lithium cadmium rhenium nitride (LiCdRe3N6) in R3
functional: DFT-PBE
magnetic moment per atom: 0.00 μB per atom